HSE06 ΔSCF on r2SCAN geometries predicts that an In atom (with a share of the trapped electrons; neighbours O at 2.11, 2.23, 2.24, 2.32 and 2.32 Å; nearest metal In at 2.86 Å; 3.62 Å from the defect) at an O vacancy holding one H (charge -1; as H on metal; the missing O was bonded to 1 In and 2 Zn; nearest metals Zn at 1.9 Å, Zn at 2.3 Å, Zn at 2.9 Å, In at 2.9 Å and Zn at 3.3 Å) in amorphous mixed oxide of indium, gallium and zinc in the atomic proportions 1:1:2 (remark: not checked against measurements; a learned potential made the glass; it may ionize in a larger cell; metals trap two of the electrons, and in HSE06 such forms are almost never as stable as charge +1; includes a lasting rearrangement of the glass; without the cell's charged background, about 0.2 eV higher per unit of positive charge) has a core-level In 3d binding-energy shift (relative to its element's mean in the defect-free film) of -0.60 eV. DFT (r2SCAN) gives polar orthorhombic (Pca21) HfO2 with In on 6.25% of the cation sites and Nb on 6.25% of the cation sites (stress-free, one quasi-random Hf28In2Nb2O64 cell, single domain, axis 1 the long one and 3 along the polarization as counted from fluorite) (remark: not checked against measurements) a piezoelectric constant d33 of -1.6 pm/V, a piezoelectric constant d31 of -5.3 pm/V, a piezoelectric constant d32 of -1.5 pm/V, a piezoelectric constant d15 of -4.0 pm/V, a piezoelectric constant d24 of 7.0 pm/V and a piezoelectric constant d33,f of a clamped film (along c) of -3.38 pm/V. ωB97M-V/SMD//B3LYP-D4 predicts that the aqueous cleavage of the Si-Si bond of SiF-Si under the dimer of a nine-atom cage cut from Si(100) and capped with H (a cluster model of silicon) by water (3 further explicit waters, in pure water, direct path with no adduct) (remark: this method missed its lab check; a structure keeps a stray imaginary mode; the vibrations don't confirm a saddle) has a Gibbs energy of the first transition state relative to the separated reactants (Si-O forms, Si-Si breaks and 2 H transfers, 25 °C) of 95.8 kJ/mol. B2GP-PLYP-D3(BJ)//ωB97X-D3(BJ) predicts that electron-impact dissociative attachment of TaFCl4 gas forming TaFCl3 and Cl⁻ (remark: not checked against measurements) has a thermochemical threshold energy at 0 K of 0.42 eV. harmonic transition-state theory on rev-vdW-DF2 predicts that the reaction Ru(C6H6)(chd)* → Ru(cyclo[CCHCHCHCHCH])(chd)* + H* on Ru(0001) precovered with 3.8 NH per nm² (1.59 nm² cell, chd: 1,3-cyclohexadiene) (remark: this method missed its lab check on clean surfaces' barriers; may be too fast, as any rise to the separated fragments isn't counted) has a log10 of the forward rate constant in s⁻¹ (200 °C) of 5.9, a log10 of the forward rate constant in s⁻¹ (300 °C) of 7.2 and a log10 of the forward rate constant in s⁻¹ (400 °C) of 8.1. r2SCAN+SOC + Boltzmann transport with a constant mean free path gives orthorhombic NiYC2 (Amm2) (r2SCAN structure, axes a < b < c) (remark: the same calculation in r2SCAN missed its lab check; the lattice has imaginary phonons at 295 K in one or more functionals; a component's sign depends on the scattering that is assumed; so anisotropic that a polycrystal's value can lie far from the mean) an ordinary weak-field Hall coefficient at 295 K (negative if electron-like) (field along a) of 18.1 ×10⁻¹⁰ m³/C, an ordinary weak-field Hall coefficient at 295 K (negative if electron-like) (field along b) of -2.28 ×10⁻¹⁰ m³/C, an ordinary weak-field Hall coefficient at 295 K (negative if electron-like) (field along c) of -0.988 ×10⁻¹⁰ m³/C and an ordinary weak-field Hall coefficient at 295 K (negative if electron-like) (averaged over directions) of 4.95 ×10⁻¹⁰ m³/C. harmonic transition-state theory on optB88-vdW//rev-vdW-DF2 predicts that the reaction MoH2(Cp)* → MoH(Cp)* + H* on Mo(321) (remark: the same calculation in rev-vdW-DF2 missed its lab check on barriers; the barrier may be far too high, as the path may not begin at the reactant's lowest pose) has a log10 of the forward rate constant in s⁻¹ (200 °C) of 10.8, a log10 of the forward rate constant in s⁻¹ (300 °C) of 11.5, a log10 of the forward rate constant in s⁻¹ (400 °C) of 11.9 and a log10 of the backward rate constant in s⁻¹ (300 °C, per site at unit coverages) of 9.6. PBE0-D3(BJ)//ωB97X-D3(BJ) predicts that the product complex of the gas-phase abstraction Ni(acac)2 + OH → Ni(CH3C(O)CHC(CH2)O)(acac) + H2O (quartet; acac: acetylacetonate) (remark: not checked against measurements; a ground state's spin is unsure) has an enthalpy at 298 K relative to the separated reactants of -142.3 kJ/mol. PBEsol ΔSCF on r2SCAN+rVV10 geometries gives a C atom (bonded to H, N and 2 C; one of 4 alike) of gaseous (N,N'-diisopropylacetamidinato)copper dimer ([Cu(iPr-amd)]2) (isolated molecule) (remark: its lab check passed, but lacked some of these elements) a core-level C 1s binding energy (from the vacuum level, calibrated to one measured line) of 290.89 eV and a core-level C 1s binding-energy shift (relative to C bonded to 4 H in gaseous CH4) of 0.05 eV. DFT (r2SCAN) gives an O atom (bonded to 1 In and 3 Zn at 1.99 to 2.09 Å) in amorphous indium-zinc oxide (1:5 In:Zn) (defect-free, quenched sample 2) (remark: such values missed their lab check; a learned potential made the glass) a quadrupole coupling C_Q of ¹⁷O of -2.97 MHz and a field-gradient asymmetry η of 0.34. r2SCAN on r2SCAN+rVV10 geometries predicts that a surface Cu atom (bonded to 9 Cu, and to Al of the adsorbate; 0.1 Å above the adsorbate-free surface's top heavy atom; one of 2 alike) beside intact adsorbed AlBr3 on adsorbate-free Cu(111) (coverage 1.14 per nm²) has a Bader charge of Cu (ground state) of -0.12 e and a Bader charge of Cu (with the core hole, counting its charge) of 0.40 e. RPBE//rev-vdW-DF2 gives the reaction CH3Cl* → CH3* + Cl* on Al/Ni-terminated NiAl(110) (remark: the reactant is unbound in this method, so this means little) an activation barrier from the adsorbed reactant of 0.95 eV.